Calculated properties

According to HSE06, W incorporated on the Al sublattice in ordered In₀.₁₂₅Al₀.₈₇₅N [Cm] (ordered alloy, Wyckoff position 4b, coordinated by 4 N at an average distance of 1.90 Å) has a nearest-neighbour distance d_NN of W (neighbour: N), charge +3 of 1.85 angstrom, a W dopant offset from the lattice site at q = +3 of 0.05 angstrom, a nearest-neighbour distance d_NN of W (neighbour: N), charge +2 of 1.89 angstrom, a W dopant offset from the lattice site at q = +2 of 0.09 angstrom, a nearest-neighbour distance d_NN of W (neighbour: N), charge +1 of 1.98 angstrom and a W dopant offset from the lattice site at q = +1 of 0.18 angstrom. According to r2SCAN+rVV10 with HSE06 band edges, Cu incorporated on the W sublattice in 2H-WS₂ [P6₃/mmc] (remark: less sure for a partly filled d or f shell; this method missed its lab check) has an acceptor level (0/−) above E_v of 0.63 eV and an acceptor level (0/−) below E_c of 0.95 eV. At the r²SCAN level, Zr_Al–Al_i defect pair in Al₃Zr [I4/mmm] (minimum-energy arrangement from the configurations searched, D023-type crystal) shows a ΔV_rel, 128-site supercell of 29.1 Å³. According to binary-encounter-Bethe (BEB) theory on Hartree-Fock orbitals with an ωB97M-V threshold, gaseous CH3 (name: methyl radical) (remark: not checked against measurements) has a σ_ion (total, electron impact, 10 eV) of 0.0217 Å², a σ_ion (total, electron impact, 12 eV) of 0.174 Å², a σ_ion (total, electron impact, 15 eV) of 0.380 Å², a σ_ion (total, electron impact, 20 eV) of 1.06 Å², a σ_ion (total, electron impact, 30 eV) of 2.10 Å² and a σ_ion (total, electron impact, 50 eV) of 2.97 Å². At the PBEsol on r2SCAN geometries level, dissolved Si in Zr [P63/mmc] (remark: the same calculation in r2SCAN missed its lab check) shows an activation energy for interstitial diffusion at equilibrium, referenced to the most stable site of 1.86 eV. According to r2SCAN+rVV10, an inhibitor layer of 1,3-dimethylimidazol-2-ylidene (bound by IMe → C5H7N2* + ½ H2) on bare W(110) slab (supercell area of 1.48 nm²) (remark: this method missed its lab check on layers' densities and losses; the full layer is bonded otherwise than a lone molecule) has a maximum coverage before sites run out or added molecules gain over 2.0 eV less than the first of 3.4 molecules per nm². At the r2SCAN-D4//ωB97X-D3(BJ) level, the electron-impact fragmentation of SiH₂(OH₂) gas into the anion SiH₂⁻ and the cation H₂O⁺ (remark: not checked against measurements) shows a thermodynamic threshold (T = 0 K) of 11.66 eV. According to r2SCAN+rVV10, a freestanding (101)-oriented ZrO₂ thin film 8 cation layers thick, cut from the ferroelectric orthorhombic Pca2_1 phase (c-axis polarization, 37 Å² cell, 3 H₂O added to each surface, 1 H⁺ relocated from the positively poled to the negatively poled surface) (remark: not checked against measurements) has an effective CN in cation plane 7, counted from the surface toward which the polarization points of 6.9 and an effective CN in cation plane 8, counted from the surface toward which the polarization points of 6.5. At the LC-ωPBE-D3(BJ)/SMD//B3LYP-D4 level, the aqueous cleavage of the Ge-Ge bond of GeF3-GeH3 (a cluster model of germanium) by water (3 further explicit waters, in pure water, associative path) (remark: this method missed its lab check) shows a complexation free energy at 25 °C (reactant complex minus separated reactants) of 28.3 kJ/mol, a G(first intermediate, adduct) − G(separated reactants) at 25 °C of 10.3 kJ/mol, a ΔG(IM2) relative to isolated reactants (adduct, T = 25 °C) of 34.9 kJ/mol, a Gibbs energy of the third transition state relative to the separated reactants (Ge-Ge breaks and 2 H transfers, 25 °C) of 198.1 kJ/mol and a Gibbs free energy of the product complex relative to the separated reactants at 25 °C of 16.2 kJ/mol. At the HSE06 on r2SCAN geometries level, a Ga atom (bonded to 4 O; 3.52 Å from the defect) at an O vacancy holding one H (charge -1; as H on metal; the missing O was bonded to 3 Ga; nearest metals Ga at 1.3 Å, Ga at 2.0 Å, Ga at 2.4 Å, Ga at 3.0 Å and Ga at 3.5 Å) in amorphous GaZnO_x (Ga/Zn = 5/1) (remark: such values missed their lab check; a learned potential made the glass; metals trap two of the electrons, and in HSE06 such forms are almost never as stable as charge +1) shows a ⁷¹Ga quadrupole coupling C_Q (eQV_zz/h) of -16.4 MHz. At the optB88-vdW//r2SCAN+rVV10 level, the reaction Mo(C6H6)2 → Mo(C6H6)* + C6H6 on a-Al₂O₃ (7.2 OH/nm²) (supercell area of 1.11 nm²) (remark: r2SCAN+rVV10 missed its lab check on barriers; a higher saddle may lie on the way; a lower path may exist; a structure isn't fully relaxed; one patch of a glass that a learned potential made; the slab has a lower form) shows an energy of the transition state with respect to the separated reactants of 0.62 eV. At the transition-state theory on rev-vdW-DF2//r2SCAN+rVV10 level, the reaction [C5H7O2]* + Hf(NMe2)4 → NMe2* + [C5H7O2]Hf(NMe2)3* (Hf(NMe2)4 = tetrakis(dimethylamido)hafnium) at a full inhibitor layer of acetylacetone (enol) (bound by Hacac → C5H7O2* + ½ H2; 3.3 per nm²), less one molecule per cell, on bare Mo(110) slab (cell footprint 1.54 nm², gas pressure set to 10 Pa) (remark: not checked against measurements; the reference layer relaxed to a lower form; with estimated vibrations) shows a decadic logarithm of the rate coefficient in s⁻¹ for reaction out of the adsorbed state at 250 °C of -1.0. At the LC-ωPBE-D3(BJ)/SMD//B3LYP-D4 with no outer waters level, the aqueous conversion of [BaCl(OH)(H2O)7] (distorted tricapped trigonal prismatic, singlet) to [BaCl(OH)(H2O)3] (trigonal bipyramidal, singlet) (balanced by liquid water) (remark: not checked against measurements) shows a change in standard Gibbs free energy at 25 °C of -7.9 kJ/mol. According to HSE06, a Fe interstitial in cubic BAs [F4̄3m] (Δμ_i = 0 for all elements, relative to the elemental phases) (remark: a lower state may be missing; a hybrid suits this metal reservoir poorly; not checked against measurements) has a midgap formation energy of 3.22 eV, a most stable charge state with the Fermi level at midgap of 0.00 e, an energy of formation for net charge +1 with the electron chemical potential at the VBM of 2.56 eV and an energy of formation for net charge 0 with the electron chemical potential at the VBM of 3.22 eV. According to optB88-vdW//rev-vdW-DF2, Mo(PF₃)₄ surface species on a Mo₅Si₃(110) slab with silicon termination (remark: the same calculation in rev-vdW-DF2 missed its lab check; some starts fell apart, so it may be short-lived) has an E_f (vs. Mo(s), HF(g), PH₃(g), H₂(g)) of -9.53 eV. According to r2SCAN+rVV10, the reaction Si-O + H2 → Si-H + H-O of one molecule with one Si-O bond in Si₂₂C₂₂O₃₃H₆₆ model of organosilicate glass (SiCOH) with a methyl-to-silicon ratio of 1 (single site chosen for a low-energy transition state: bond length 1.63 Å, Si under attack with 3 O and 1 C neighbors, departing O with 2 Si neighbors and a bond angle of 132°) (remark: the glass is a bond-switching model) has a theoretical E_g (Γ point, unreacted cell without the molecule) of 5.89 eV, a theoretical E_g(Γ) of the cell in the reactant complex of 5.95 eV, a theoretical E_g (Γ point, TS) of 5.06 eV and a theoretical zone-centre energy gap of the cell at the product geometry of 5.98 eV.